First-principles data

Crystal	Space group	Case	Functional	Result
Sn2InSe4	I-42d	neutral Sn on the In site (Sn_In), cell size N_atoms = 28	vdW-DF2	near-Fermi-level density of states (DOS, window half-width ≈ 0.4 eV) 0.356 states/eV per atom
Li4Mg4BiAs3	P-43m	-	PET-OMAD-S (machine-learned potential)	bulk modulus 43 GPa
AlGa4Sb5(100) surface	I-4m2	8.7 Å thick	DFT (r2SCAN)	surface formation energy 0.58 J m⁻²
AlRh3	I4/mmm	Pb incorporated on the Al sublattice (Pb_Al), 1 in every 8 substituted	DFT (r2SCAN)	substitution energy 2.42 eV